First-principles data

crystal  space group  case  functional  ΔE<sub>sub</sub> [eV]
tetragonal gadolinium orthovanadate  I4<sub>1</sub>/amd  point defect Y<sub>Gd</sub>, 1 in 6  HSE06  -0.29